Simulation summary

Formula & Symmetry & System & Functional & Result \\
\hline
AuCd-type MoIr & - & +2% biaxial strain in the (001) plane, other dimensions held & LDA & density of states within about 0.2 eV of the Fermi level 0.694 states/eV per atom; mean Fermi velocity 5.597 10⁵ m/s \\
InGa3Se4Te2 & Cm & - & HSE06 & energy of formation -0.6 eV per atom \\
WMo$_{2}$O$_{8}$ & P$\bar{3}$m1 & -3% biaxial strain in the (0001) plane & r2SCAN+rVV10 & lattice constant a 5.467 Å; lattice constant c 6.351 Å; density 5.087 g/cm³; mean distance to the nearest neighbour 1.783 Å; shortest distance from O to its first shell of neighbours 1.722 Å; longest distance from O to its first shell of neighbours 1.911 Å \\
ordered AgInSe$_{1.5}$Te$_{0.5}$ & C2 & - & r²SCAN & mean distance from the Ag site to its 4 nearest neighbours 2.695 Å \\